Simulation summary

amorphous Si3N4 with 4.3 NH2 and 4.3 NH per nm², reaction CH3O3S* + H* → MeSO3H at a full inhibitor layer of methanesulfonic acid (bound by MeSO3H + NH2* → CH3SO3* + NH3; 3.4 per nm²), 1.16 nm² cell | rev-vdW-DF2//r2SCAN+rVV10 (remark: r2SCAN+rVV10 missed its lab check on layers' densities and losses; its edge-sharing tetrahedra may be unusually reactive; one patch of a glass that a learned potential made; the slab has a lower form) | energy change of reaction, with the products still adsorbed 2.95 eV | reaction energy to the separated products 4.01 eV | product desorption energy 1.06 eV
TiO$_2$:Mg (rutile, 1 Mg_Ti + 1 V_O in 8 f.u.), most stable configuration found, (101)-oriented film coherently strained on SnO$_2$, P1 symmetry, axes of the ideal rutile cell, monodomain, 0 K, fixed strain | r2SCAN+rVV10 with PBEsol's Born charges and ε∞ (remark: this method missed its lab check; for one orientation of the dopants; the cell is polar, so this may be a frozen ferroelectric's response; undoped rutile TiO2 comes out much too soft) | min. principal dielectric constant (static) 44.6 | second-largest principal static dielectric constant 61.9 | static dielectric constant ε$_s$ (largest principal component) 153
monoclinic (P21/c) Hf0.5Zr0.5O2 with B on 6.25% of the cation sites and compensating vacancies on 1.56% of the O sites, stress-free, one quasi-random Hf15Zr15B2O63 cell | r2SCAN+rVV10 (remark: not checked against measurements) | smallest of the three pseudocubic lattice parameters 5.117 Å | b$_{pc}$ (a$_{pc}$ ≤ b$_{pc}$ ≤ c$_{pc}$) 5.163 Å | maximum pseudocubic lattice parameter 5.313 Å
dissociation of an isolated ClCN molecule into CN and Cl⁻ upon capture of a free electron, parent molecule: cyanogen chloride | CCSD(T)//ωB97X-D3(BJ) (remark: not checked against measurements) | thermochemical onset at 0 K 0.78 eV
the aqueous cleavage of the Si-N bond of SiF3-NHSiH3 (a cluster model of silicon nitride) by water (helped by H3PO4), 3 further explicit waters, etchant at 1 mol/L, associative path | r2SCAN-D4/SMD//B3LYP-D4 (remark: this method missed its lab check; the change with temperature is unreliable; ωB97M-V's Si-N barriers are far below those from measured etch rates) | log₁₀(k$_{TST}$/s⁻¹) per bond (80 °C, [etchant] = 1 M) 6.9 | log₁₀(k$_{TST}$/s⁻¹) per bond (160 °C, [etchant] = 1 M) 7.0
cubic ruthenium aluminide in Pm$\bar{3}$m, substitutional Mo on the Al sublattice at an anti-phase boundary on (112), 1/2[11$\bar{1}$] shift, after a sideways translation away from the ideal geometry | DFT-r2SCAN | Q$_{Bader}$(Mo), site nearest the fault plane 0.29 e | shortest interatomic distance from Mo at the site adjacent to the fault plane (closest site) 2.532 Å | Q$_{Bader}$(Mo), far from the fault 0.90 e | Mo nearest-neighbour distance far from the fault plane 2.587 Å | relaxation volume at a bulk-like site far from the fault plane 3.2 Å³
amorphous In-Zn-O with In:Zn = 1:3, O atom (neighbours In at 2.08 Å (which has 5 O), Zn at 2.12 Å (5 O), Zn at 2.15 Å (4 O), In at 2.21 Å (5 O); 2.87 Å from the defect) at an O vacancy (charge +2; the missing O was bonded to 2 In and 2 Zn; nearest metals In at 1.6 Å, Zn at 2.8 Å, In at 2.8 Å, Zn at 3.2 Å and Zn at 3.2 Å) | LAK on r2SCAN geometries (remark: such values missed their lab check; a learned potential made the glass; includes a lasting rearrangement of the glass) | ¹⁷O NMR quadrupolar coupling parameter C_Q -3.08 MHz | asymmetry parameter of the nuclear quadrupole interaction 0.80
amorphous InGaZnO$_4$ (a-InGaZnO$_4$), In atom (bonded to 6 O; 3.94 Å from the defect) at an O vacancy (charge 0; the missing O was bonded to 3 In and 1 Zn; nearest metals In at 1.7 Å, Zn at 1.7 Å, In at 2.3 Å, In at 2.6 Å and Ga at 3.6 Å) | DFT-r2SCAN (remark: such values missed their lab check, which had only other elements; a learned potential made the glass; the sign means little, as η is near 1) | ¹¹⁵In quadrupole coupling C_Q (eQV_zz/h) 315 MHz | asymmetry parameter of the nuclear quadrupole interaction 0.95
the aqueous cleavage of the Si-N bond of Si(NHSiH3)2(OH)-NHSiH3 (a cluster model of silicon nitride) by water (helped by H2SO4), 3 further explicit waters, etchant at 1 mol/L, its parts already together, associative path | LC-ωPBE-D3(BJ)/SMD//B3LYP-D4 (remark: this method missed its lab check) | Gibbs energy ΔG at 25 °C of the third intermediate (an adduct) referenced to infinitely separated reactants -4.4 kJ/mol | Gibbs free energy of the fourth transition state (Si-N bond cleavage) relative to the separated reactants at 25 °C 10.1 kJ/mol | G$_{rel}$ of the product complex (25 °C, reference: infinitely separated reactants) -39.8 kJ/mol
sulfur–molybdenum neutral-atom pair in isolation, lowest-energy electronic state found | scalar-relativistic r2SCAN | ΔE from the lowest to the next-lowest electronic configuration found at R = 0.35 Å 0.40 eV | ΔE from the lowest to the next-lowest electronic configuration found at R = 0.4 Å 0.23 eV | ΔE from the lowest to the next-lowest electronic configuration found at R = 0.45 Å 0.35 eV | ΔE from the lowest to the next-lowest electronic configuration found at R = 0.5 Å 0.18 eV | ΔE from the lowest to the next-lowest electronic configuration found at R = 0.6 Å 0.17 eV | ΔE from the lowest to the next-lowest electronic configuration found at R = 0.7 Å 0.97 eV
gaseous MoCl2Br2⁻, quartet, anion of: dibromodichloromolybdenum | ωB97X-D3(BJ) | distance from central Mo to ligand Cl 2.295 Å | distance from central Mo to ligand Br 2.508 Å | ∠Br–Mo–Br 142 deg | Br–Mo–Cl angle 100 deg | ∠Cl–Mo–Cl 115 deg
C in Fd-3m, Mn on C's site, in its lowest form at each charge | DFT-HSE06 | relaxation volume in charge state -1 with the Fermi level at the valence band maximum 9.0 Å³ | defect relaxation volume in charge state -1 at E$_F$ = E$_{CBM}$ 8.1 Å³ | biaxial strain coefficient of the formation energy ((001) plane, tensile strain positive) in charge state -1, Fermi energy at the valence-band maximum -463 meV/% | rate of change of formation energy with axial tensile strain, stress applied along [110] only, charge -1, electron chemical potential at the valence band maximum -229 meV/%
Σ3 (110) twist grain boundary in fcc Ir | DFT-PBEsol (remark: the same calculation in r2SCAN missed its lab check) | grain boundary energy 1.432 J m⁻²
a-SiCN:H with 21 at.% H (modeled as Si$_{46}$N$_{32}$C$_{26}$H$_{28}$), reaction Si-H + NH3 → Si-NH2 + H2 of one molecule with one Si-H bond, at one 1.49 Å bond picked as typical, with the attacked Si bonded to 1 H, 1 N and 2 C, and the leaving H to 1 Si, in the product | r2SCAN+rVV10 (remark: the glass is a bond-switching model; other bonds change too) | QTAIM charge of the attacked Si center 2.92 e | AIM charge on the nitrogen atom from the reactant molecule -1.48 e
180° wall with an (100) wall plane in the polar o-phase (Pca2_1) of ZrO$_2$, with the tetragonal pattern reversed and the polar layers in register, strained across the polar axis by +1.5% along a and 0% along b | r2SCAN+rVV10 (remark: not checked against measurements) | domain wall energy 260.9 mJ/m² | activation energy for concerted one-step motion of the full wall with oxygen crossing the cation plane 21.7 mJ/m² | field that removes the barrier for the whole wall to move at 0 K (with oxygen crossing the cation plane) 2.2 MV/cm | polarisation change across the domain wall, with oxygen crossing the cation plane 135.3 μC/cm2 | excess thickness due to the domain wall -7 pm
GaN (wurtzite), Mg content 8.33% and Hf content 8.33% of cation sites, 0 GPa, Ga$_{40}$Mg$_4$Hf$_4$N$_{48}$ quasirandom supercell, single configuration | DFT (LDA) (remark: not checked against measurements) | squared thickness-mode coupling factor k_t² 4.6 %
surface dissociation step AlHCl* + * → AlCl* + H* on Al/Co-terminated CoAl(110) | RPBE//rev-vdW-DF2 (remark: this method puts whole depositions too far uphill) | reaction energy E$_{rxn}$, non-interacting separate adsorbates -0.15 eV
clean Ru(0001), C atom (bonded to 3 H and F) of intact adsorbed CH3F, at a coverage of 0.99/nm² | RPBE ΔSCF on r2SCAN+rVV10 geometries (remark: its lab check passed, but had no case like this) | binding energy E$_b$ of the carbon 1s level with respect to the Fermi energy after calibration to one experimental line 286.63 eV
wurtzite Al$_{0.75}$Sc$_{0.25}$N with charge-compensating vacancies on 4.17% of cation sites and 4.17% of N sites, fully relaxed, one Al$_{34}$Sc$_{12}$N$_{46}$ SQS, uniform switching through the layered hexagonal (P6_3/mmc) structure | DFT-PBEsol (remark: not checked against measurements) | ferroelectric switching energy barrier 50.2 meV per formula unit | ΔE between final and initial polarization states, E$_{final}$ − E$_{initial}$, with dopants kept on their original sites 1.7 meV per formula unit
Mn in fcc Cu (at the Σ3 (111)[1$\bar{1}$0] coherent twin STGB), occupying Cu lattice sites, 6.02 solutes per nm² | r2SCAN + Landauer transport (remark: this method missed its lab check on pure metals' clean boundaries; the solute hardly binds there; the solute's site lies off the boundary plane; what a magnetic solute adds depends strongly on the functional; may not be converged) | impurity-induced excess boundary resistance (resistance × area) 0.17 fΩ m² | area-specific resistance 0.195 fΩ m² | average probability of electron reflection 17.9 % | ballistic Landauer conductance per unit area 0.9163 ×10¹⁵ S/m²
gaseous GeFBr2, name: dibromofluorogermyl radical | binary-encounter-Bethe (BEB) theory on Hartree-Fock orbitals with an ωB97M-V threshold (remark: not checked against measurements) | maximum of the total ionization cross section σ$_{ion}$(E) for electron collisions 11.1 Å² | incident electron energy at maximum ionization cross section 69 eV
w-GaN:B with B at 16.7% of cation sites, (0001) film, biaxial strain ε = -3%, one quasi-random cation arrangement in a Ga$_{40}$B$_8$N$_{48}$ cell | r2SCAN+rVV10 (remark: this method missed its lab check) | high-frequency dielectric constant perpendicular to the c axis 5.16 | optical dielectric constant along the c-axis 5.70
monoclinic hafnium oxide, Pd diffusing interstitially, path: the lowest for long-range travel within one plane, charge 0 | DFT-HSE06 (remark: not checked against measurements) | lowest eigenvalue of the saddle-point elastic dipole tensor relative to the orientation-averaged ground state (positive for lattice expansion) 2.3 eV | ΔP$_2$ (ΔP$_1$ ≤ ΔP$_2$ ≤ ΔP$_3$), principal values of the saddle-point elastic dipole minus the orientation-averaged ground-state dipole, positive = expansive 15.8 eV | highest principal value of the activation elastic dipole tensor (saddle point minus orientation-averaged ground state, positive for expansion) 26.5 eV
two-layer SnS$_2$ with antiparallel alignment and atomic planes ordered AbC AcB from bottom to top, at 4 GPa vertical pressure, sites listed from the bottom up, capitals for anions | HSE06 on r2SCAN+rVV10 geometries (remark: not checked against measurements) | V$_{top}$ − V$_{bottom}$ (mean electrostatic potential at each layer's atoms) 34.5 mV
the second transition state in the aqueous cleavage of the Si-Si bond of Si(OSiH3)3-SiH3 (a cluster model of silicon under its native oxide) by F⁻, 3 further explicit waters, etchant at 1 mol/L, associative path; at this point: Si-Si breaks | ωB97M-V/SMD//B3LYP-D4 | Si-Si Wiberg bond order (bond to the leaving group) 0.24 | IAO partial charge of the central Si 1.88 e | IAO charge q(Si) of the leaving atom -0.22 e
amorphous Ga$_2$O$_3$ (a-Ga$_2$O$_3$), O atom (neighbours Ga at 1.90 Å (which has 4 O), Ga at 2.00 Å (4 O), Ga at 2.12 Å (4 O), Ga at 2.14 Å (5 O); 2.28 Å from the defect) at an O vacancy (charge 0; the missing O was bonded to 3 Ga; nearest metals Ga at 1.5 Å, Ga at 1.7 Å, Ga at 2.0 Å, Ga at 2.8 Å and Ga at 3.1 Å) | r2SCAN with a full core hole (remark: such values missed their lab check; a learned potential made the glass) | O K-edge NEXAFS onset shift referenced to the same atom without the defect -0.39 eV | O K-edge XAS spectral centroid relative to that of the same atom in the absence of the defect -0.24 eV
TiO$_2$ in the rutile structure with Si occupying 1 of the Ti sites in 16 formula units, stress-free, space group Fmmm, the ideal rutile cell's axes a ≤ b | r2SCAN+rVV10 (remark: not checked against measurements) | lattice constant a 4.559 Å | cell length b 4.559 Å | lattice parameter c 2.937 Å | V$_{cell}$/Z 30.53 Å³ | maximum deviation from 90° of the angles between lattice vectors 0.1 deg
reaction 33/2 Mo(s) + MoCp(CO)2(NO)(g) → 7 Mo2C(s) + Mo2N(s) + 3/2 MoO2(s) + 5/2 H2(g) | optB88-vdW//rev-vdW-DF2 (remark: this method missed its lab check, putting depositions too far uphill) | ZPE-uncorrected reaction energy (electronic energies only) -10.86 eV | thermodynamic driving force as ΔG of reaction at 200 °C, each gas at 1 bar -11.73 eV | thermodynamic driving force as ΔG of reaction at 300 °C, each gas at 1 bar -11.75 eV | thermodynamic driving force as ΔG of reaction at 400 °C, each gas at 1 bar -11.79 eV
LiC6 in P6/mmm | RPBE (remark: not checked against measurements) | specific Sharvin conductance, (0001) plane 0.260 ×10¹⁵ S/m² | specific Sharvin conductance, (10$\bar{1}$0) plane 0.713 ×10¹⁵ S/m² | specific Sharvin conductance, (11$\bar{2}$0) plane 0.703 ×10¹⁵ S/m² | specific Sharvin conductance, (10$\bar{1}$1) plane 0.540 ×10¹⁵ S/m² | direction-averaged specific Sharvin conductance 0.584 ×10¹⁵ S/m²
OH-terminated α-cristobalite SiO$_2$(101) bearing 4.9 single Si–OH groups per square nanometer, O atom (in C4H13N2OSn; bonded to H and Sn; accepting an H bond from O, donating an H bond to O) of the adsorbed product of the step O-Sn(NMe2)3* + H2O → O-Sn(NMe2)2(OH)* + HNMe2 (earlier: Sn(NMe2)4 binds at O-H and loses NMe2 as HNMe2), at a coverage of 0.61/nm² | HSE06 ΔSCF on r2SCAN+rVV10 geometries (remark: its lab check passed, but had no case like this; the product may have lower forms) | O 1s core-level binding energy (CLBE, from the surface's pre-adsorption vacuum level, aligned to one measured peak) 537.75 eV | O 1s chemical shift referenced to the substrate's own O 1s line -0.20 eV
amorphous Al$_2$O$_3$ surface with an OH density of 7.2 nm⁻², reaction [C6H6N]* + HfCl4 → Cl* + [C6H6N]HfCl3 at a full inhibitor layer of aniline (bound by aniline + OH* → C6H6N* + H2O; 4.5 per nm²), 1.11 nm² surface unit cell, gas-phase pressure of 10 Pa | transition-state theory on rev-vdW-DF2//r2SCAN+rVV10 (remark: not checked against measurements; from a constrained structure, not a true saddle; one patch of a glass that a learned potential made; the constraint may raise the top; the slab has a lower form; the true top may be higher; with estimated vibrations) | Arrhenius activation energy for reaction from the adsorbed state (250 °C) 2.34 eV | log10 of the surface reaction rate constant relative to the adsorbed state, k in s⁻¹, T = 250 °C -10.0 | lg of the reactive collision probability at the surface at 250 °C -24.7
isolated neutral Pd–Pd atom pair, lowest-lying state found, measured from the free-atom dissociation limit | scalar-relativistic Hartree-Fock (remark: not checked against measurements) | interaction energy ΔE$_{int}$ at 0.35 Å 8381.9 eV | interaction energy ΔE$_{int}$ at 0.4 Å 5743.0 eV | interaction energy ΔE$_{int}$ at 0.45 Å 4103.5 eV | interaction energy ΔE$_{int}$ at 0.5 Å 3034.4 eV | interaction energy ΔE$_{int}$ at 0.6 Å 1733.3 eV | interaction energy ΔE$_{int}$ at 0.7 Å 994.9 eV